Simulation summary

formula & space group & case & method & κ_C/(κ_P + κ_C) at 300 K (phonon BTE, ML potential) [%] & MLIP-BTE ratio of four-phonon to total scattering for heat-conducting modes at T = 300 K [%] & Λ at κ_cum/κ_L = 0.5 (MLP-based phonon BTE, 300 K) [nm] & aa component of the lattice thermal conductivity tensor at 300 K (phonon Boltzmann equation, ML interatomic potential) [W/m·K] & lattice thermal conductivity κ_b at 300 K from BTE calculations with an ML potential [W/m·K] & κ_L along c at 300 K (MLIP-BTE) [W/m·K] \\
\hline
MgOsMo3O8 & P63mc & temperature: 300 & Boltzmann equation in PET-MAD, on a structure that the potential relaxed and DFT didn't & 3.41 & 2.5 & 50.0 & 10.03 & 10.03 & 4.41 \\
Be5PoTe4 & I-4 & temperature: 300 & Boltzmann equation in PET-MAD, on a structure that the potential relaxed and DFT didn't & 0.30 & 10.3 & 252.2 & 33.64 & 33.64 & 32.57 \\